First-principles data

1. Al3InGa2N6 (space group P1): DFT-PBE mean separation ⟨d⟩ between indium and its 4 closest neighbors 2.158 Å